With PBE+D3(BJ), we obtain for a two-dimensional crystal of Mo2WS6 in Cm, no. 8 (1 layer thick) a mean nearest-neighbor separation of 2.403 angstrom, an out-of-plane distance between the outermost atoms of 3.145 angstrom, an a of 3.155 angstrom and a b of 16.39 angstrom.